formula  functional  remark  result
(In<sub>2</sub>O<sub>3</sub>)<sub>0.538</sub>(SnO<sub>2</sub>)<sub>0.462</sub> glass  r2SCAN+rVV10  a learned potential made the glass; this method failed its lab check; its conductivities tend to be low  Allen-Feldman thermal conductivity (100 K) 0.419 W/(m K); Allen-Feldman thermal conductivity (150 K) 0.551 W/(m K); Allen-Feldman thermal conductivity (200 K) 0.643 W/(m K); Allen-Feldman thermal conductivity (250 K) 0.705 W/(m K); Allen-Feldman thermal conductivity (400 K) 0.801 W/(m K); Allen-Feldman thermal conductivity (500 K) 0.829 W/(m K)
Ge<sub>13</sub>P<sub>10</sub>Te<sub>37</sub>S<sub>40</sub> glass (at.%)  r2SCAN+rVV10  a learned potential made the glass; the alloy has partly unmixed; this method failed its lab check; its conductivities tend to be low  Allen-Feldman thermal conductivity (600 K) 0.144 W/(m K)
amorphous B50Y32Al18 oxide  r2SCAN+rVV10  a learned potential made the glass; this method failed its lab check; its conductivities tend to be low  Allen-Feldman thermal conductivity (600 K) 0.822 W/(m K)
(Al<sub>2</sub>O<sub>3</sub>)<sub>0.89</sub>(Nb<sub>2</sub>O<sub>5</sub>)<sub>0.11</sub> glass  r2SCAN+rVV10  a learned potential made the glass; this method failed its lab check; its conductivities tend to be low  Allen-Feldman thermal conductivity (100 K) 0.516 W/(m K); Allen-Feldman thermal conductivity (150 K) 0.823 W/(m K); Allen-Feldman thermal conductivity (200 K) 1.06 W/(m K); Allen-Feldman thermal conductivity (250 K) 1.24 W/(m K); Allen-Feldman thermal conductivity (400 K) 1.54 W/(m K); Allen-Feldman thermal conductivity (500 K) 1.64 W/(m K)
Ge<sub>26</sub>As<sub>17</sub>Sb<sub>13</sub>Se<sub>44</sub> glass (at.%)  r2SCAN+rVV10  a learned potential made the glass; this method failed its lab check; its conductivities tend to be low  Allen-Feldman thermal conductivity (100 K) 0.147 W/(m K); Allen-Feldman thermal conductivity (150 K) 0.156 W/(m K); Allen-Feldman thermal conductivity (200 K) 0.160 W/(m K); Allen-Feldman thermal conductivity (250 K) 0.162 W/(m K); Allen-Feldman thermal conductivity (400 K) 0.164 W/(m K); Allen-Feldman thermal conductivity (500 K) 0.165 W/(m K)
Sb<sub>18</sub>Se<sub>53</sub>S<sub>29</sub> glass (at.%)  r2SCAN+rVV10  a learned potential made the glass; this method failed its lab check; its conductivities tend to be low  Allen-Feldman thermal conductivity (600 K) 0.135 W/(m K)
(HfO<sub>2</sub>)<sub>0.51</sub>(BaO)<sub>0.28</sub>(TiO<sub>2</sub>)<sub>0.21</sub> glass  r2SCAN+rVV10  a learned potential made the glass; this method failed its lab check; its conductivities tend to be low  Allen-Feldman thermal conductivity (100 K) 0.332 W/(m K); Allen-Feldman thermal conductivity (150 K) 0.438 W/(m K); Allen-Feldman thermal conductivity (200 K) 0.518 W/(m K); Allen-Feldman thermal conductivity (250 K) 0.577 W/(m K); Allen-Feldman thermal conductivity (400 K) 0.672 W/(m K); Allen-Feldman thermal conductivity (500 K) 0.701 W/(m K)
(SiO<sub>2</sub>)<sub>0.864</sub>(Na<sub>2</sub>O)<sub>0.136</sub> glass  r2SCAN+rVV10  a learned potential made the glass; the cells have voids; this method failed its lab check; its conductivities tend to be low  Allen-Feldman thermal conductivity (100 K) 0.453 W/(m K); Allen-Feldman thermal conductivity (150 K) 0.619 W/(m K); Allen-Feldman thermal conductivity (200 K) 0.733 W/(m K); Allen-Feldman thermal conductivity (250 K) 0.815 W/(m K); Allen-Feldman thermal conductivity (400 K) 0.961 W/(m K); Allen-Feldman thermal conductivity (500 K) 1.01 W/(m K)
As<sub>38</sub>Te<sub>26</sub>Se<sub>36</sub> glass (at.%)  r2SCAN+rVV10  a learned potential made the glass; this method failed its lab check; its conductivities tend to be low  Allen-Feldman thermal conductivity (100 K) 0.123 W/(m K); Allen-Feldman thermal conductivity (150 K) 0.129 W/(m K); Allen-Feldman thermal conductivity (200 K) 0.131 W/(m K); Allen-Feldman thermal conductivity (250 K) 0.133 W/(m K); Allen-Feldman thermal conductivity (400 K) 0.134 W/(m K); Allen-Feldman thermal conductivity (500 K) 0.134 W/(m K)
In<sub>18</sub>Ag<sub>14</sub>Te<sub>68</sub> glass (at.%)  r2SCAN+rVV10  a learned potential made the glass; this method failed its lab check; its conductivities tend to be low  Allen-Feldman thermal conductivity (100 K) 0.137 W/(m K); Allen-Feldman thermal conductivity (150 K) 0.142 W/(m K); Allen-Feldman thermal conductivity (200 K) 0.144 W/(m K); Allen-Feldman thermal conductivity (250 K) 0.145 W/(m K); Allen-Feldman thermal conductivity (400 K) 0.146 W/(m K); Allen-Feldman thermal conductivity (500 K) 0.147 W/(m K)
(Al<sub>2</sub>O<sub>3</sub>)<sub>0.6</sub>(La<sub>2</sub>O<sub>3</sub>)<sub>0.4</sub> glass  r2SCAN+rVV10  a learned potential made the glass; this method failed its lab check; its conductivities tend to be low  Allen-Feldman thermal conductivity (100 K) 0.393 W/(m K); Allen-Feldman thermal conductivity (150 K) 0.561 W/(m K); Allen-Feldman thermal conductivity (200 K) 0.684 W/(m K); Allen-Feldman thermal conductivity (250 K) 0.771 W/(m K); Allen-Feldman thermal conductivity (400 K) 0.913 W/(m K); Allen-Feldman thermal conductivity (500 K) 0.958 W/(m K)
(HfO<sub>2</sub>)<sub>0.632</sub>(ZrO<sub>2</sub>)<sub>0.332</sub>(Y<sub>2</sub>O<sub>3</sub>)<sub>0.036</sub> glass  r2SCAN+rVV10  a learned potential made the glass; this method failed its lab check; its conductivities tend to be low  Allen-Feldman thermal conductivity (600 K) 1.04 W/(m K)